Simulation summary

[transition-state theory on rev-vdW-DF2//r²SCAN+rVV10] amorphous SiO₂ terminated by -OSi(CH₃)₃ at 2.1 nm⁻² and -OH at 2.1 nm⁻², etch step (*O)3Si(OH) + HF(g) + NH3(g) → (*O)3SiF + H2O(g) + NH3(g) (HF replacing OH, with NH3 as the proton's relay), at the Si that starts bonded to O at 1.60, O at 1.61, O at 1.62 and O at 1.65 Å, whose 1.62 Å bond breaks, 1.45 nm² cell (remark: r2SCAN+rVV10 missed its lab check on barriers; a proton is already shared or passed in the adsorbed state; one patch of a glass that a learned potential made; one site of one small amorphous model; the products lie above the transition state): log₁₀ of the surface reaction rate constant k (s⁻¹) from the adsorbed state at 25 °C = -5.4, log₁₀ of the surface reaction rate constant k (s⁻¹) from the adsorbed state at 250 °C = 2.4, log₁₀ of the surface reaction rate constant k (s⁻¹) from the adsorbed state at 600 °C = 6.5
[transition-state theory on HSE06-D3(BJ)//r²SCAN+rVV10 with a CCSD(T) cluster correction] (0001)-oriented beta-Si₃N₄ with surface concentrations of 6.0 NH₂/nm2 and 6.0 NH/nm2, reaction N-SiF3* + NH3 → N-SiF2(NH2)* + HF (co-reactant's ligand exchange; following N-H* + SiF4 → N-SiF3* + HF; the grafted Si is bonded to one NH of the surface), 1.50 nm² cell (remark: r2SCAN+rVV10 missed its lab check on barriers; the products lie above the transition state): log10 k for the surface reaction of the adsorbed reactant (k in s⁻¹, 300 °C) = 5.2, log10 k for the surface reaction of the adsorbed reactant (k in s⁻¹, 400 °C) = 6.3
[transition-state theory on HSE06-D3(BJ)//r²SCAN+rVV10 with a CCSD(T) cluster correction] F-terminated Si(100)-(2×1), one F per dimer atom, etch step (*Si)SiF3 + Cl(g) → *Si• + SiClF3(g) (Cl• breaking the last Si-Si back bond; once the site has reacted with 2 F2), 1.18 nm² cell (remark: this method missed its lab check on barriers; a barrierless path may exist; its electronic state is in doubt; semilocal DFT tends to lower or remove radicals' barriers): log10 k (k in s⁻¹) at 25 °C, starting from the adsorbed state = 3.9
[transition-state theory on r²SCAN+rVV10] hydroxylated α-Al2O3(0001), with 15.3 bridging OH per nm², reaction O-H* + LaCp3 → O-La(C5H5)2* + CpH (first ligand exchange), 1.37 nm² cell (remark: this method missed its lab check on barriers): log10 k for the surface reaction of the adsorbed reactant (k in s⁻¹, 100 °C) = -4.1, log10 k for the surface reaction of the adsorbed reactant (k in s⁻¹, 200 °C) = -0.4, log10 k for the surface reaction of the adsorbed reactant (k in s⁻¹, 300 °C) = 1.9, log10 k for the surface reaction of the adsorbed reactant (k in s⁻¹, 400 °C) = 3.6
[transition-state theory on rev-vdW-DF2//r²SCAN+rVV10] hydrogen-terminated (100) surface of Si₀.₅Ge₀.₅ (2×1 reconstruction, one H per dimer atom), reaction Si-H* + SiCl4 → Si-SiCl3* + HCl (ligand exchange on a hydrogen-ended surface), 1.22 nm² cell (remark: not checked against measurements; one random arrangement of the alloy): log10 k (s⁻¹) for barrier crossing from the adsorbed state, 300 °C = -2.4, log10 k (s⁻¹) for barrier crossing from the adsorbed state, 400 °C = -0.2
[transition-state theory on rev-vdW-DF2//r²SCAN+rVV10] Ge(111), with one Cl on each top Ge atom, etch step (*Ge)3GeCl + NH3(g) → (*Ge)3Ge(NH2) + HCl(g) (NH3 replacing Cl), 1.25 nm² cell (remark: r2SCAN+rVV10 missed its lab check on barriers; other bonds change too; this method's largest rise lies between other states): log₁₀ of the surface reaction rate constant k (s⁻¹) from the adsorbed state at 25 °C = 0.5